First-principles data

Crystal	Symmetry	System	Functional	Result
Sb2Te3	R-3m	+0.75% uniaxial strain along [11-20]	PET-OMAD-S+D3(BJ) (machine-learned potential)	energy relative to the unstrained cell 0.164 meV/atom; uniaxial stress, positive in tension 0.235 GPa
Pb3Zr2TiO9	Amm2	under biaxial strain of -0.5% in the (001) plane	PBE	energy relative to the unstrained cell 0.647 meV/atom; mean in-plane stress, positive in tension -1.312 GPa